DFT results

Within ωB97X-D3(BJ), gaseous Fe(CO)4(NCMe) (name: (acetonitrile)tetracarbonyliron) is found to have a largest C-Fe-N angle of 180 degrees.